Simulation summary

Compound, Symmetry, System, Method, Result
MoTiN2, #194, -, r²SCAN, total magnetic moment per atom 0.00 μ_B/atom
Si4ON5H, Cm, -, "diffusion Monte Carlo on cohesion (with LDA's fixed nodes, against r2SCAN+rVV10)", DMC correction to the cohesive energy -0.03 eV per atom
Zr3ScN5, #12, non-spin-polarized, r²SCAN, atomic volume 12.1 Å³ per atom
YBO3, #62, -, r²SCAN, theoretical energy band gap 4.06 eV
AuCuSe, #15, -, r2SCAN+rVV10, formation energy per atom -0.11 eV per atom
BeMgH4, #62, -, HSEsol, theoretical energy band gap 5.23 eV
InPdF5, #20, -, "PET-OMat, harmonic, on a structure that the potential relaxed and DFT didn't", "wavenumber of the lowest-lying q = 0 optical phonon computed with an ML potential (negative for an unstable mode) 14 cm⁻¹; highest Γ-point phonon frequency without LO-TO splitting (machine-learning potential) 553 cm⁻¹; lowest vibrational wavenumber among modes that double the unit cell (machine-learned force field, negative when imaginary) 7 cm⁻¹; imaginary soft-mode frequency from an ML potential (most negative value, 0 if none) 0 cm⁻¹; phonon ω_max (MLIP) 565 cm⁻¹; mean phonon frequency ⟨ω⟩ (MLIP) 227 cm⁻¹"
CuHf2O5, P21, -, r²SCAN, formation energy per atom -2.95 eV per atom
AlIn3Er2La2, #42, -, r²SCAN, formation energy per atom -0.51 eV per atom
Zn4ScGe2, #164, -, r²SCAN, atomic volume 18.2 Å³ per atom
Ni3Pt2Cm4Hf5Ge4As2F10, #160, -, HSE, theoretical smallest direct gap 1.23 eV; crystallographic density Dx 10.65 g/cc; signed distance to the hull of all other phases (positive above) 48 meV atom⁻¹
Mg2Sc2N, #164, -, r²SCAN, atomic volume 18.7 Å³ per atom
RuNiBa2Te6, #4, -, r²SCAN, atomic volume 31.9 Å³ per atom
Zr2OSe3, #72, -, r2SCAN+rVV10, atomic volume 18.8 Å³ per atom
Ti3S4F, P1, -, r2SCAN+rVV10, largest site-resolved magnetic moment 0.67 μ_B; spontaneous magnetization 0.01 T; unsigned degree of spin polarisation at EF 12 %
ScMn2LiRb3F11, #129, -, r2SCAN+U, total magnetic moment per atom 0.00 μ_B/atom
ScCs3I6, #14, non-spin-polarized, r2SCAN+U+rVV10, crystallographic density Dx 4.11 g/cc
Sc2SrSiO6, #2, -, r²SCAN, atomic volume 12.8 Å³ per atom
PdCuO2, #53, -, r2SCAN+U+rVV10, formation energy per atom -0.76 eV per atom
PtTaAs(112) surface, #62, -, GGA-PBEsol, specific surface energy 0.99 J/m2
Al11CrTi20, #123, -, r²SCAN, largest site-resolved magnetic moment 3.26 μ_B; spontaneous magnetization 0.00 T; unsigned degree of spin polarisation at EF 0.00 %; min(E_non-FM) − EFM -83.7 meV per magnetic atom
Cu5Te2F, P4/mmm, -, r2SCAN+rVV10, crystallographic density Dx 8.01 g/cc; signed distance to the hull of all other phases (positive above) 148 meV atom⁻¹; cohesive energy 3.57 eV per atom; density of states at the Fermi level 0.29 per eV per atom
Mn20Li7O40, #8, -, r2SCAN+U, "volume expansion on Li insertion, relative to the empty host 6.7 %; average voltage for full Li extraction 3.86 V; mean Li–host binding energy 3.86 eV; energy above the convex hull of competing phases for the host emptied of all lithium 67 meV atom⁻¹"
La12Ni7, Im-3, -, r²SCAN, theoretical energy band gap 0.00 eV